When the band of the Si-N stretch of NH2 bonded to Si (mixed with the motion of the slab's own bonds; one mode per cell) at the reacting site before the step N-H* + SiHCl3 → N-SiHCl2* + HCl on NH$_{2}$/NH-terminated β-Si$_{3}$N$_{4}$(0001) (6.0 NH$_{2}$ nm⁻², 6.0 NH nm⁻²) (1.5 nm² cell) is calculated with DFT-PBEsol (remark: not checked against measurements; rough, from few k-points), the infrared band strength per cell, summed over the two in-plane axes is 160 km/mol.

We ran r2SCAN+rVV10 on the band of the Si-O stretch of OH bonded to Si (mixed with the motion of the slab's own bonds; bend of OH bonded to Si; the higher in wavenumber of 2 such; 5 modes per cell) at the reacting site before the step Sn-O-H* + HfCl4 → Sn-O-HfCl3* + HCl (earlier: SnCl4 binds at O-H and loses Cl as HCl, then H2O replaces the grafted group's Cl with OH, releasing HCl (three times)) on hydroxylated α-cristobalite SiO$_{2}$(101) (single silanols, 4.9 OH/nm²) (1.6 nm² cell) (remark: not checked against measurements) and found that its absolute IR intensity A per cell (E-field perpendicular to the surface) is 170 km/mol.

We ran r2SCAN+rVV10 on the band of the bend of OH bonded to two Al and Ru (the 3rd highest in wavenumber of 3 such; 2 modes per cell) at the reacting site after the step O-H* + Ru(EtCp)2 → O-Ru(EtCp)* + EtCpH on hydroxylated α-Al2O3(0001), with 15.3 bridging OH per nm² (1.4 nm² cell) (remark: not checked against measurements; the product may have lower forms) and found that its absolute IR intensity A per cell (E-field perpendicular to the surface) is 29 km/mol.

When the band of the O-H stretch of OH bonded to Ga (one mode per cell) at the reacting site before the step O-SnMe3* + H2O → O-SnMe2(OH)* + CH4 (earlier: SnMe4 binds at O-H and loses Me as CH4) on amorphous InGaZnO$_{4}$ surface model (OH coverage = 6.9 nm⁻²) (1.2 nm² cell) is calculated with r2SCAN+rVV10 (remark: not checked against measurements; one small patch, and a learned potential made the glass), the absolute IR intensity A per cell (E-field perpendicular to the surface) is 5.6 km/mol.

When the band of the umbrella of CH3 bonded to Ge (one mode per cell) at the reacting site after the step GeH3CH3(g) → GeH2CH3* + H* (at the two atoms of one dimer (bare Si and bare Si)) on clean 2×1-reconstructed Si(001) surface (2.4 nm² cell) is calculated with rev-vdW-DF2 (remark: not checked against measurements; the product may have lower forms), the absolute IR intensity A per cell (E-field perpendicular to the surface) is 0.1 km/mol.

We ran DFT-PBEsol on the band of the C-H stretch of CH2 bonded to C and N (the lower in wavenumber of 2 such; one mode per cell) at the reacting site after the step Ge-H* + Hf(NEtMe)4 → Ge-NEtMe* + HfH(NEtMe)3 on H-passivated Ge(100)-2×1 surface made up of H–Ge–Ge–H dimers (1.3 nm² cell) (remark: not checked against measurements; the product may have lower forms) and found that its absolute IR intensity A per cell (E-field perpendicular to the surface) is 0.3 km/mol.

We ran DFT-PBEsol on the band of the torsion of CH3 bonded to three Mo (mixed with the rock of CH3 bonded to three Mo; one mode per cell) at the reacting site before the step Me* + H* → CH4 (earlier: CH4 dissociates at a bond to H) on adsorbate-free Mo(110) (1.1 nm² cell) (remark: not checked against measurements) and found that its absolute IR intensity A per cell (E-field perpendicular to the surface) is 0.0 km/mol.

When the band of the Hf-O stretch of OH bonded to Hf (mixed with the torsion of OH bonded to Hf; 3 modes per cell) at the reacting site before the step O-H* + HfI4 → O-HfI3* + HI on HfO$_{2}$($\bar{1}$11) (monoclinic, hydroxylated, terminal OH 2.3/nm², bridging OH 2.3/nm²) (1.3 nm² cell) is calculated with DFT-PBEsol (remark: not checked against measurements; less sure, as it couples to atoms that were held; rough, from few k-points), the infrared band strength per cell, summed over the two in-plane axes is 180 km/mol.

When the band of the umbrella of CH3 bonded to N (one mode per cell) at the reacting site after the step SiMe3(NMe2) → SiMe3* + NMe2* on adsorbate-free Au(111) (1.2 nm² cell) is calculated with r2SCAN+rVV10 (remark: not checked against measurements; the real surface's full reconstruction is left out; the product may have lower forms), the absolute IR intensity A per cell (E-field perpendicular to the surface) is 0.0 km/mol.

When the band of the Al-O stretch of OH bonded to Al (mixed with the motion of the slab's own bonds; 2 modes per cell) at the reacting site after the step O-H* + SiMe3(NMe2) → O-SiMe3* + HNMe2 on AlN(10-10), with one OH on each top Al and one H on each top N (0.9 nm² cell) is calculated with DFT-PBEsol (remark: not checked against measurements; the product may have lower forms), the absolute IR intensity A per cell (E-field perpendicular to the surface) is 42 km/mol.

We ran DFT-PBEsol on the band of the symmetric Ru-B stretch of B bonded to three Ru (one mode per cell) at the reacting site after the step BH3 → BH2* + H* on bare Ru(0001) (1.0 nm² cell) (remark: not checked against measurements; the product may have lower forms) and found that its absolute IR intensity A per cell (E-field perpendicular to the surface) is 0.0 km/mol.